First-principles data

Q: What does WC give for the Vac_Sn^× defect (site 1 of 4) in trigonal Sn2SiGe3 (P3m1) (36-atom simulation cell, with respect to the elemental phases) (remark: doubtful: it includes the strain energy of another functional's geometry)?
A: The formation energy E_f is 1.71 eV.

Q: What does revPBE give for the (110) surface of B2 NiAl (Pm-3m) (12.3 Å film)?
A: The E_surf is 1.65 J/m2.

Q: What does r²SCAN give for a (10-10)-oriented hexagonal InSn surface (P63/mmc) (d_slab = 4.0 Å) (remark: doubtful)?
A: The DOS near EF (about ±0.2 eV) is 0.681 states/eV per atom.

Q: What does MACE-MPA-0 (machine-learned potential) give for a (010)-oriented orthorhombic PtPd3Ni2Si3 surface (Amm2) (d_slab = 15.8 Å)?
A: The E_surf is 1.70 J/m2.

Q: What does vdW-DF give for Ta2VMoO6 (R3)?
A: The largest atomic spin magnetic moment is 2.061 Bohr magnetons.

Q: What does r²SCAN give for the O_i^× defect in monoclinic Ti3WSi8 (C2) (36-atom simulation cell, with respect to the elemental phases)?
A: The formation energy E_f is -0.64 eV.

Task: estimate the GFN1-xTB (tight binding) result for the Bi_Mo defect (site 1 of 3) in orthorhombic NbMo3S8 (Pmm2) (1 in every 6 substituted) (remark: doubtful: it relaxed to a cell whose proportions differ from the given one's by over 8%).
Answer: DOS near EF (about ±0.4 eV) 0.523 states/eV per atom

Task: estimate the PET-MAD-S 1.6+D3(BJ) (machine-learned potential) result for rhombohedral Rb4PbCl6 (R-3c).
Answer: Voigt–Reuss–Hill shear modulus 9.05 GPa, aggregate Young's modulus Y (VRH) 23.12 GPa, elastic stiffness c11 25.84 GPa, elastic stiffness c12 12.56 GPa, elastic stiffness c13 11.62 GPa and elastic stiffness c33 33.71 GPa

Task: estimate the PET-OMat-S (machine-learned potential) result for the Ga_Zn defect (site 1 of 2) in 4H-ZnS (1 in every 16 substituted).
Answer: substitutional energy 1.05 eV

Q: What does LDA give for a 2D form of trigonal VTeSe (P3m1) (3 ML)?
A: The DOS near EF (about ±0.2 eV) is 0.830 states/eV per atom, the spin polarization near the Fermi level is -1.97 % and the largest atomic spin magnetic moment is 0.538 Bohr magnetons.

Task: estimate the GGA-PBE result for a (110)-oriented tetragonal AuInSn surface (I4mm) (d_slab = 11.6 Å).
Answer: ⟨dNN⟩ 2.829 angstrom, geometric slab thickness excluding atomic radii 10.59 angstrom and minimum interatomic distance 2.757 angstrom

Task: estimate the r²SCAN result for triclinic In2Ga4P3As3 (P1).
Answer: bulk modulus B0 73 GPa

Q: What does GGA-PBEsol give for a (100)-oriented monoclinic RuCuAl4 surface (P21/m) (d_slab = 8.2 Å)?
A: The workfunction is 4.46 eV.

Task: estimate the GGA-PBE result for the (11-20) surface of wurtzite InN (P63mc) (5.4 Å film).
Answer: valence band maximum below the vacuum level 5.19 eV

Task: estimate the GGA-PBE result for a (11-20)-oriented rhombohedral LaY surface (R3m) (d_slab = 3.7 Å).
Answer: DOS near EF (about ±0.2 eV) 2.745 states/eV per atom

Task: estimate the PBE0@PBE result for monoclinic Y2SiGeO7 (Cm).
Answer: calculated energy gap 7.12 eV